DFT results

formula  symmetry  theory  result
ErHP4O12  P2_1/c  DFT (r2SCAN)  O 2p orbital occupancy per atom 5.0; centre of gravity of the occupied O 2p states with respect to the top of the valence band -2.84 eV
CrHf3S8  R-3m  r2SCAN+rVV10  Cr 3d orbital occupancy per atom 4.7; mean energy of the filled chromium 3d states measured from the Fermi level -1.90 eV; Hf 5d orbital occupancy per atom 2.6; S 3p orbital occupancy per atom 4.5; mean energy of the filled sulfur 3p states measured from the Fermi level -2.32 eV
Y2ScPt3Si4  P-4m2  DFT (r2SCAN)  Y 4d orbital occupancy per atom 2.1; mean energy of the filled yttrium 4d states measured from the Fermi level -2.79 eV; Sc 3d orbital occupancy per atom 1.9; mean energy of the filled scandium 3d states measured from the Fermi level -2.29 eV; Pt 5d orbital occupancy per atom 8.9; mean energy of the filled platinum 5d states measured from the Fermi level -4.52 eV
Ti3GaC  Cmmm  DFT (r2SCAN)  Ti 3d orbital occupancy per atom 2.8; mean energy of the filled titanium 3d states measured from the Fermi level -2.12 eV; Ga 4s orbital occupancy per atom 1.2; mean energy of the filled gallium 4s states measured from the Fermi level -6.86 eV; Ga 4p orbital occupancy per atom 2.6; mean energy of the filled gallium 4p states measured from the Fermi level -2.49 eV
Ba3InCl3F6  P6_3/m  DFT (r2SCAN)  Cl 3p orbital occupancy per atom 5.8; centre of gravity of the occupied Cl 3p states with respect to the top of the valence band -0.58 eV; F 2p orbital occupancy per atom 5.7; centre of gravity of the occupied F 2p states with respect to the top of the valence band -2.88 eV
Ti6WRh5  Cmmm  DFT (r2SCAN)  Ti 3d orbital occupancy per atom 2.8; mean energy of the filled titanium 3d states measured from the Fermi level -2.74 eV; W 5d orbital occupancy per atom 5.3; mean energy of the filled tungsten 5d states measured from the Fermi level -2.26 eV; Rh 4d orbital occupancy per atom 8.3; mean energy of the filled rhodium 4d states measured from the Fermi level -3.65 eV
Ag7Zn2Sn2  Cm  DFT (r2SCAN)  Sn 5p orbital occupancy per atom 3.4; mean energy of the filled tin 5p states measured from the Fermi level -3.25 eV
Ba2Ag2SeSF2  P4mm  DFT (r2SCAN)  Ag 4d orbital occupancy per atom 9.9; centre of gravity of the occupied Ag 4d states with respect to the top of the valence band -3.48 eV; Ba 5p orbital occupancy per atom 6.0; centre of gravity of the occupied Ba 5p states with respect to the top of the valence band -12.32 eV; Se 4p orbital occupancy per atom 5.1; centre of gravity of the occupied Se 4p states with respect to the top of the valence band -2.08 eV